Calculated properties

crystal, space group, system, method, calculated band gap [eV]
orthorhombic TaW2Mo(010), Imm2, 6.7 Å thick film, HSE06 hybrid DFT, 0.0
CsCl-type RhIn, Pm-3m, -, HSE06 hybrid DFT, 0.0
trigonal ZrRh3Zn2, P-3m1, -, r2SCAN meta-GGA, 0.0
orthorhombic Hf6Fe5Ni(001), Immm, 13.2 Å thick film, HISS, 0.0
tetragonal RhPdZnAl(110), P4mm, 4.3 Å thick film, DFT-LDA, 0.0
tetragonal SrMgZnGe2(100), I-4m2, 4.4 Å thick film, SG4, 0.0
Sr4Pd4Au4As4BiSb3, I4mm, -, DFT (PBEsol), 0.0
CaSb, P63/mmc, "(11-20) surface, 14.2 Å film", HSE06 hybrid DFT, 0.0
1T-TaS2, P-3m1, -, SCAN+rVV10, 0.0
monoclinic Zr2Ta2WC5, C2/m, -, HSE06 hybrid DFT, 0.0
tetragonal Ag2AlBSe4, I-4, -, HSE06 hybrid DFT, 2.4
trigonal Rb2RhF6, P-3m1, -, DFT (PBEsol), 0.0